Calculated properties

r2SCAN+rVV10 run on α-cristobalite SiO2(101) with a single-silanol density of 4.9 nm⁻², band of the Si-O stretch of OH bonded to Si (mixed with the motion of the slab's own bonds; bend of OH bonded to Si; the higher in wavenumber of 2 such; one mode per cell) at the reacting site after the step O-H* + HfCl4 → O-HfCl3* + HCl, 1.6 nm² surface cell (remark: not checked against measurements; the product may have lower forms) finished: infrared intensity (per cell, field normal to the surface) = 13 km/mol
rev-vdW-DF2 run on clean 2×1-reconstructed Si(001) surface, band of the Si-H stretch of SiH bonded to two Si and Sn (one mode per cell) at the reacting site after the step SiH4(g) → SiH3* + H* (at the two atoms of one dimer (bare Si and bare Sn)), 2.4 nm² surface cell (remark: not checked against measurements; the product may have lower forms) finished: infrared intensity (per cell, field normal to the surface) = 7.8 km/mol
DFT (PBEsol) run on (0001) surface of β-Si3N4 bearing 6.0 NH2 and 6.0 NH per square nanometer, band of the Si-N stretch of NH2 bonded to Si (mixed with the motion of the slab's own bonds; 2 modes per cell) at the reacting site before the step N-H* + SiMe3(NMe2) → N-SiMe2(NMe2)* + CH4, 1.5 nm² surface cell (remark: not checked against measurements; rough, from few k-points) finished: infrared intensity (per cell, summed over both in-plane directions) = 190 km/mol